{"formula": "ordered W0.5Mo0.5S2(001) surface", "sg": "Pnma", "case": "against: TiO2", "xc": "band alignment (HSE06, as a correction to r2SCAN+rVV10)", "electron injection barrier from rutile TiO2 calculated with HSE06 [eV]": 0.86, "hole barrier Φ_h from rutile TiO2 at the HSE06 level [eV]": -2.71, "min(CBO, VBO) with respect to rutile TiO2 (HSE06) [eV]": -2.71}
{"formula": "NaSrCu2ScTiS6(10-1) surface", "sg": "P2_1", "case": "against: TiO2", "xc": "band alignment (HSE06, as a correction to r2SCAN)", "electron injection barrier from rutile TiO2 calculated with HSE06 [eV]": 1.22, "hole barrier Φ_h from rutile TiO2 at the HSE06 level [eV]": -3.47, "min(CBO, VBO) with respect to rutile TiO2 (HSE06) [eV]": -3.47}
{"formula": "GeNb2MoS6(0001) surface", "sg": "P6_322", "case": "against: TiO2", "xc": "band alignment (HSE06, as a correction to r2SCAN)", "electron injection barrier from rutile TiO2 calculated with HSE06 [eV]": 1.35, "hole barrier Φ_h from rutile TiO2 at the HSE06 level [eV]": -3.69, "min(CBO, VBO) with respect to rutile TiO2 (HSE06) [eV]": -3.69}